Computed values

## C₈H₁₇B₁₀NO [P2₁]
r2SCAN+rVV10 results
energy of formation: -0.1 eV/atom

## SnIn₅La₆ [Immm]
r2SCAN results
interband ε2 (0.5 eV): 36
interband ε2 (0.75 eV): 42
interband ε2 (1 eV): 51
interband ε2 (1.25 eV): 42
interband ε2 (1.5 eV): 33
interband ε2 (2 eV): 20

## PtMn₂Sb₆ [P3̄1m]
r2SCAN results
sizes of spin moments (with spin-orbit coupling, Mn): 3.38 μB

## Ba2P7I [P21/m]
r2SCAN+rVV10 results
bulk modulus: 33 GPa

## SnZn₃Ni₄ [I4/mmm]
r2SCAN results
colour CIELAB (L*): 74
colour CIELAB (a*): 5
colour CIELAB (b*): 14
colour CIELAB (C*): 14

## Zn3(AsO4)2·4H2O [P-1]
r2SCAN results
elastic constant (C45): 0.9 GPa
elastic constant (C46): 2.5 GPa
elastic constant (C56): -0.9 GPa

## Li4Tb3DyTe8 [R-3m]
r2SCAN+rVV10 results
energy of formation: -1.5 eV/atom

## CuPd₂Mg [I4/mmm]
r2SCAN results
nearest neighbours (Mg–Pd): 2.62 Å
nearest neighbours (Pd–Cu): 2.63 Å

## SrRh2B2 [I4/mmm]
r2SCAN results
bulk modulus: 101 GPa

## BiIn₁₂Mg₃ [P4/mmm]
r2SCAN results
permittivity at 633 nm (ε1): -42
permittivity at 633 nm (ε2): 17

## AlZn₃Sr₂ [Fmmm]
r2SCAN results
states at the Fermi level per eV per atom of its element (Sr 4d): 0.82
states at the Fermi level per eV per atom of its element (Zn 3d): 0.008
states at the Fermi level per eV per atom of its element (Al 3p): 0.93

## Ga₂ZnIr [Cmcm]
r2SCAN results
absorption of a small sphere in water (400 to 700 nm): 13 μm²/μm³
absorption of a small sphere in water (700 to 1350 nm): 4.2 μm²/μm³

## CsRbPdF4 [Pmmm]
r2SCAN results
energy above hull: 2 meV/atom
cohesive energy: 3.67 eV/atom
density: 4.19 g/cm³

## In₆Pd₃Sr₂ [P6̄2m]
r2SCAN results
bulk modulus: 62 GPa

## IrNbTi₄ [C2/m]
r2SCAN results
resistivity times mean free path along worst axis: 16.7 ×10⁻¹⁶ Ω m²

## C₆H₁₂K₂MnN₈O₁₆ [P1̄]
r2SCAN+U+rVV10 results
electron mass (at 7° from the normal to the bc plane): 3.9 m_e
electron mass (at 18° from b): 9.1 m_e
electron mass (at 13° from c): 18 m_e